r²SCAN+U+rVV10 gives KTl2MnBr6 (#2) a distance between the nearest manganese and bromine atoms of 2.47 Å, a distance between the nearest potassium and bromine atoms of 3.16 Å and a distance between the nearest thallium and bromine atoms of 3.26 Å.

r2SCAN gives RbNpV2O8 (#12) a local magnetic moment on Np of 1.77 μ_B.

r2SCAN gives TlBa3IrO6 (#167) a distance between the nearest iridium and oxygen atoms of 2.06 Å, a distance between the nearest thallium and oxygen atoms of 2.38 Å and a distance between the nearest barium and oxygen atoms of 2.72 Å.

r2SCAN predicts that LaMgPd4Ga2 (#166) has an electric field gradient (EFG) Vzz at lanthanum nuclei of -13.4 ×10²¹ V/m², a La-site field-gradient asymmetry parameter of 0.00, a magnitude of e²qQ/h at the La site of 66.9 MHz, a highest La NQR frequency of 14.3 MHz, an electric field gradient (EFG) Vzz at magnesium nuclei of 0.28 ×10²¹ V/m² and a Mg-site field-gradient asymmetry parameter of 0.00.

r2SCAN predicts that ScRh3O6 (#65) has an electric field gradient (EFG) Vzz at scandium nuclei of 7.45 ×10²¹ V/m², a Sc-site field-gradient asymmetry parameter of 0.11, a magnitude of e²qQ/h at the Sc site of 39.6 MHz and a highest Sc NQR frequency of 8.48 MHz.

r²SCAN+U predicts that CaCuGeO4·H2O (#14) has an O 2p orbital occupancy per atom of 5.1, an occupied O 2p band center relative to the valence band maximum of -2.76 eV, a H 1s orbital occupancy per atom of 0.4 and an occupied H 1s band center relative to the valence band maximum of -7.24 eV.

r2SCAN predicts that Al3CrS6 (#146) has an electron mass m* in the basal (ab) plane of 2.1 m_0 and an electron effective mass along c of 3.9 m_0.

r2SCAN predicts that Sc3PtIn3Sn2 (P-62m) has an electric field gradient (EFG) Vzz at scandium nuclei of -0.71 ×10²¹ V/m², a Sc-site field-gradient asymmetry parameter of 0.49, a magnitude of e²qQ/h at the Sc site of 3.77 MHz, a highest Sc NQR frequency of 0.787 MHz, an electric field gradient (EFG) Vzz at indium nuclei of -10.4 ×10²¹ V/m² and an In-site field-gradient asymmetry parameter of 0.02.

r²SCAN+rVV10 predicts that CsCr3Te5 (#12) has a mean atomic volume of 28.7 A^3/atom.

r2SCAN predicts that Pr2Ge2O7 (P1) has a conduction-band effective mass of 0.46 m_0.

r2SCAN gives LiBO2 (I-42d) a B0 of 172 GPa.

r2SCAN gives α-CdSO4 (Pmn21) a Bader volume averaged over Cd sites of 14.4 Å3, a Bader volume averaged over S sites of 3.4 Å3 and a Bader volume averaged over O sites of 13.9 Å3.